{"formula": "HfCr2In", "sg": "P4/mmm, #123", "xc": "SCAN", "remark": "not the ground state", "total magnetic moment per atom [Bohr magnetons per atom]": 1.25}